Simulation summary

crystal  theory  interface energy [J m⁻²]
Tl on CdZnTe2(001)  r2SCAN  0.129
TaC on In2AsP(110)  r2SCAN  1.26
Ni2Si on Ge(110)  r2SCAN  1.16
Mg on Ge(001)  r2SCAN  0.160
Ca5Ge3 on SiGe(001)  r2SCAN  0.158
Ti5Si3 on SiGe(001)  r2SCAN  1.22
Zr on AlAs(001)  r2SCAN  -1.30
Pd2Si on InAlAs2(001)  r2SCAN  0.997
CoAl on GaAs(110)  r2SCAN  1.35
Cd on Si(111)  r2SCAN  0.781
V3Si on Si(111)  r2SCAN  0.815
ZrSi2 on AlAs(110)  r2SCAN  0.899